Calculated properties

LAK predicts that Ti₅Al₂C₃ (R3̄m) (r²SCAN geometry) has a ballistic conductance per unit area across the (0001) plane of 0.146 ×10¹⁵ S/m², a ballistic conductance per unit area across the (101̄0) plane of 0.489 ×10¹⁵ S/m², a ballistic conductance per unit area across the (112̄0) plane of 0.468 ×10¹⁵ S/m² and a ballistic conductance per unit area across the (101̄1) plane of 0.488 ×10¹⁵ S/m².

r²SCAN + SOC gives Ca₅Pd₆Ge₆ (Im3̄m) (r²SCAN geometry) a ballistic conductance per unit area across the (001) plane of 0.345 ×10¹⁵ S/m², a ballistic conductance per unit area across the (110) plane of 0.353 ×10¹⁵ S/m² and a ballistic conductance per unit area across the (111) plane of 0.323 ×10¹⁵ S/m².

DFT-r2SCAN predicts that SrNiGe (Pnma) (relaxed using the r2SCAN functional, b the shortest axis and c the longest) has a ballistic conductance per unit area across the (111) plane of 0.299 ×10¹⁵ S/m².

TASK predicts that rock-salt SnP (remark: not checked against measurements) has a ballistic conductance per unit area across the (001) plane of 0.714 ×10¹⁵ S/m², a ballistic conductance per unit area across the (110) plane of 0.817 ×10¹⁵ S/m², a ballistic conductance per unit area across the (111) plane of 0.860 ×10¹⁵ S/m² and a mean ballistic G/A, averaged over all planes of 0.804 ×10¹⁵ S/m².

TASK gives LiPd₂Sn (Fm3̄m) (remark: not checked against measurements; the lattice has imaginary phonons at 295 K in one or more functionals) a ballistic conductance per unit area across the (001) plane of 0.910 ×10¹⁵ S/m², a ballistic conductance per unit area across the (110) plane of 0.899 ×10¹⁵ S/m², a ballistic conductance per unit area across the (111) plane of 0.918 ×10¹⁵ S/m² and a mean ballistic G/A, averaged over all planes of 0.907 ×10¹⁵ S/m².

DFT-HSE06 predicts that Sc2Ir5SiB2 (P4/mbm) (r2SCAN structure) has a ballistic conductance per unit area across the (001) plane of 0.557 ×10¹⁵ S/m², a ballistic conductance per unit area across the (100) plane of 0.163 ×10¹⁵ S/m², a ballistic conductance per unit area across the (110) plane of 0.165 ×10¹⁵ S/m², a ballistic conductance per unit area across the (101) plane of 0.528 ×10¹⁵ S/m² and a ballistic conductance per unit area across the (111) plane of 0.503 ×10¹⁵ S/m².

LAK predicts that PtHg (P4/mmm) (r2SCAN structure) has a ballistic conductance per unit area across the (001) plane of 0.793 ×10¹⁵ S/m², a ballistic conductance per unit area across the (100) plane of 0.597 ×10¹⁵ S/m², a ballistic conductance per unit area across the (110) plane of 0.510 ×10¹⁵ S/m², a ballistic conductance per unit area across the (101) plane of 0.602 ×10¹⁵ S/m² and a ballistic conductance per unit area across the (111) plane of 0.578 ×10¹⁵ S/m².

LAK predicts that Nb2B3 (Cmcm) (r2SCAN structure, axes c < a < b) has a ballistic conductance per unit area across the (111) plane of 0.731 ×10¹⁵ S/m².